First-principles data

We ran r2SCAN meta-GGA on monoclinic Ga₄La₄O₄Se₃S₅ in Pm and found that its me* is 0.85 m_e.